First-principles data

| crystal | space group | case | method | result |
|---|---|---|---|---|
| Co3Ga2Al | P4/mmm | - | PBEsol+SOC | average DOS within approximately ±0.2 eV of the Fermi level 0.630 states/eV per atom |
| Ti3Mn | Immm | at 4.5 GPa | GGA-PBEsol | average DOS within approximately ±0.2 eV of the Fermi level 0.952 states/eV per atom; mean Fermi velocity ⟨vF⟩ 2.784 10⁵ m/s |